Computed values

* low-density amorphous InGaZnO4 (4.75 g/cm³), O atom (neighbours Ga at 1.80 Å (which has 4 O), Ga at 1.84 Å (4 O), Zn at 2.03 Å (4 O)), defect-free, quenched sample 6, 1 eV broadening, energy scale calibrated to ZnO's measured peak: LAK with a full core hole on r2SCAN geometries (remark: such values missed their lab check; a learned potential made the glass) oxygen K-edge photoabsorption onset (defined by σ reaching 0.25 Mb) 532.08 eV, E_centroid (O K-edge XAS, 528–548 eV) 538.61 eV, energy of the absorption maximum in the single-peaked O K-edge spectrum 536.3 eV
* amorphous Ga-Zn mixed oxide with a molar Ga-to-Zn ratio of 1:5, O atom (neighbours Zn at 1.93 Å (which has 4 O), Zn at 1.96 Å (4 O), Zn at 2.06 Å (5 O), Zn at 2.07 Å (5 O)), defect-free, quenched sample 2, 1 eV broadening, energy scale calibrated to ZnO's measured peak: r2SCAN with half a core hole (remark: such values missed their lab check; a learned potential made the glass) oxygen K-edge photoabsorption onset (defined by σ reaching 0.25 Mb) 531.45 eV, E_centroid (O K-edge XAS, 528–548 eV) 539.04 eV, oxygen K-edge absorption peak energy (1st of 3 peaks) 533.5 eV, absorption peak position E_peak at the O K edge (peak 2 of 3) 537.6 eV, O K-edge XANES peak position (peak 3 of 3) 543.1 eV
* amorphous In-Ga mixed oxide with a molar In-to-Ga ratio of 1:5, hydroxyl's O at interstitial H (charge +1): r2SCAN with a full core hole (remark: such values missed their lab check; a learned potential made the glass; some sites include a lasting rearrangement of the glass) mean O K-edge onset energy of the 9 sites coordinated by 1 In and 1 Ga (at a cross section of 0.25 Mb, 1 eV broadening, aligned to the experimental ZnO peak) 533.69 eV, mean O K-edge onset energy of the 4 sites coordinated by 1 In and 2 Ga (at a cross section of 0.25 Mb, 1 eV broadening, aligned to the experimental ZnO peak) 533.87 eV, center of gravity of the O K-edge absorption from 528 to 548 eV (mean of 32 sites, 1 eV broadening, energy scale calibrated to the measured ZnO peak) 539.66 eV, centre of gravity of the oxygen K-edge X-ray absorption from 528 to 548 eV, with 1 eV broadening and the energy scale set by the measured ZnO peak, smallest of 32 site values 539.08 eV, O K-edge absorption centroid (528–548 eV, 1 eV broadening, calibrated to the measured ZnO peak, maximum over 32 sites) 539.95 eV, 1-sigma spread of the intensity-weighted mean energy of the O K-edge absorption over 32 sites 0.19 eV
* amorphous In-Zn oxide (In:Zn = 5:1), O atom (neighbours Zn at 2.06 Å (which has 4 O), In at 2.17 Å (5 O), In at 2.22 Å (6 O), In at 2.33 Å (5 O); 2.49 Å from the defect) at an O vacancy (charge 0; the missing O was bonded to 3 In and 1 Zn; nearest metals In at 2.1 Å, Zn at 2.1 Å, In at 2.1 Å, In at 2.4 Å and In at 3.8 Å), 1 eV broadening, energy scale calibrated to ZnO's measured peak: r2SCAN with half a core hole (remark: such values missed their lab check; a learned potential made the glass; it may ionize in a larger cell) oxygen K-edge photoabsorption onset (defined by σ reaching 0.25 Mb) 531.09 eV, E_centroid (O K-edge XAS, 528–548 eV) 537.75 eV, oxygen K-edge absorption peak energy (1st of 2 peaks) 533.2 eV, absorption peak position E_peak at the O K edge (peak 2 of 2) 538.0 eV